DFT results

crystal & symmetry & method & result \\
\hline
Ac₂AgUS₆ (actinium silver uranium sulfide) & R3 & r2SCAN+rVV10 & m*_DOS (electrons) 8.0 m_0; effective density of states for electrons at T = 300 K 5.7e+20 cm^-3; E(next same-spin CB) − E(lowest CB) 0.05 eV; m*_DOS,h 24 m_0; NV (300 K) 2.9e+21 cm^-3; ΔE to next VB (same spin) 0.15 eV \\
RbAu(SeO4)2 & C2/m & DFT (r2SCAN) & m*_DOS (electrons) 6.6 m_0; effective density of states for electrons at T = 300 K 4.3e+20 cm^-3; energy distance from the lowest conduction band to the next 3.07 eV; hole effective mass mh* 5.1 m_0; m*_DOS,h 12 m_0; NV (300 K) 1.1e+21 cm^-3 \\
YCuSe₂ (yttrium copper selenide) & P3m1 & DFT (r2SCAN) & m*_DOS (electrons) 2.2 m_0; effective density of states for electrons at T = 300 K 8.2e+19 cm^-3; energy distance from the lowest conduction band to the next 1.91 eV; hole effective mass mh* 0.58 m_0; m*_DOS,h 1.0 m_0; NV (300 K) 2.6e+19 cm^-3 \\
LaPd₂F₁₁ (lanthanum palladium fluoride) & I4/mcm & DFT (r2SCAN) & m*_DOS (electrons) 2.2 m_0; effective density of states for electrons at T = 300 K 8.1e+19 cm^-3; energy distance from the lowest conduction band to the next 0.00 eV; hole effective mass mh* 4.4 m_0; m*_DOS,h 5.2 m_0; NV (300 K) 2.9e+20 cm^-3 \\
NaTlSO₄ & P31c & DFT (r2SCAN) & m*_DOS (electrons) 1.8 m_0; effective density of states for electrons at T = 300 K 6e+19 cm^-3; energy distance from the lowest conduction band to the next 0.55 eV; hole effective mass mh* 4.0 m_0; m*_DOS,h 7.8 m_0; NV (300 K) 5.4e+20 cm^-3 \\
Rb₃TlTe₂O₈ & P3̄m1 & DFT (r2SCAN) & m*_DOS (electrons) 0.66 m_0; effective density of states for electrons at T = 300 K 1.3e+19 cm^-3; energy distance from the lowest conduction band to the next 1.46 eV; hole effective mass mh* 3.3 m_0; m*_DOS,h 7.8 m_0; NV (300 K) 5.5e+20 cm^-3 \\
Li₄BiRhO₆ (lithium bismuth rhodium oxide) & C2 & DFT (r2SCAN) & m*_DOS (electrons) 1.1 m_0; effective density of states for electrons at T = 300 K 2.9e+19 cm^-3; energy distance from the lowest conduction band to the next 1.71 eV; hole effective mass mh* 4.6 m_0; m*_DOS,h 8.6 m_0; NV (300 K) 6.3e+20 cm^-3 \\
Li₃Pm₂DyTe₆ (lithium promethium dysprosium telluride) & C2/m & r2SCAN+rVV10 & m*_DOS (electrons) 1.0 m_0; effective density of states for electrons at T = 300 K 2.6e+19 cm^-3; energy distance from the lowest conduction band to the next 0.49 eV; hole effective mass mh* 0.54 m_0; m*_DOS,h 1.1 m_0; NV (300 K) 3e+19 cm^-3 \\
CsKHgBr4 & P21/m & r2SCAN+rVV10 & m*_DOS (electrons) 0.56 m_0; effective density of states for electrons at T = 300 K 1.1e+19 cm^-3; energy distance from the lowest conduction band to the next 0.53 eV; hole effective mass mh* 1.2 m_0; m*_DOS,h 3.9 m_0; NV (300 K) 2e+20 cm^-3 \\
RbZn2(BO3)Br2 & R32 & DFT (r2SCAN) & m*_DOS (electrons) 0.44 m_0; effective density of states for electrons at T = 300 K 7.4e+18 cm^-3; energy distance from the lowest conduction band to the next 2.29 eV; hole effective mass mh* 2.5 m_0; m*_DOS,h 5.8 m_0; NV (300 K) 3.5e+20 cm^-3 \\
Rb2CdBr4 & P21/m & r2SCAN+rVV10 & m*_DOS (electrons) 0.43 m_0; effective density of states for electrons at T = 300 K 7.1e+18 cm^-3; energy distance from the lowest conduction band to the next 1.00 eV; hole effective mass mh* 1.2 m_0; m*_DOS,h 3.6 m_0; NV (300 K) 1.7e+20 cm^-3 \\
LiAcPuO₆ (lithium actinium plutonium oxide) & P312 & DFT (r2SCAN) & m*_DOS (electrons) 49 m_0; effective density of states for electrons at T = 300 K 8.6e+21 cm^-3; energy distance from the lowest conduction band to the next 0.93 eV; hole effective mass mh* 2.3 m_0; m*_DOS,h 3.3 m_0; NV (300 K) 1.5e+20 cm^-3 \\
Cd₂Nb₂O₇ (cadmium niobium oxide) & Ima2 & DFT (r2SCAN) & m*_DOS (electrons) 0.38 m_0; effective density of states for electrons at T = 300 K 5.9e+18 cm^-3; energy distance from the lowest conduction band to the next 0.96 eV; hole effective mass mh* 2.7 m_0; m*_DOS,h 7.3 m_0; NV (300 K) 4.9e+20 cm^-3 \\
CaB₃O₄(OH)₃·H₂O & P2₁/c & DFT (r2SCAN) & m*_DOS (electrons) 0.57 m_0; effective density of states for electrons at T = 300 K 1.1e+19 cm^-3; energy distance from the lowest conduction band to the next 1.02 eV; hole effective mass mh* 9.5 m_0; m*_DOS,h 12 m_0; NV (300 K) 1.1e+21 cm^-3 \\
alpha-Zn₂P₂O₇ & C2/c & DFT (r2SCAN) & m*_DOS (electrons) 0.44 m_0; effective density of states for electrons at T = 300 K 7.4e+18 cm^-3; energy distance from the lowest conduction band to the next 1.61 eV; hole effective mass mh* 2.0 m_0; m*_DOS,h 2.5 m_0; NV (300 K) 1e+20 cm^-3 \\
Bi2Ga4O9 & Pbam & DFT (r2SCAN) & m*_DOS (electrons) 0.71 m_0; effective density of states for electrons at T = 300 K 1.5e+19 cm^-3; energy distance from the lowest conduction band to the next 0.71 eV; hole effective mass mh* 4.4 m_0; m*_DOS,h 9.2 m_0; NV (300 K) 7e+20 cm^-3 \\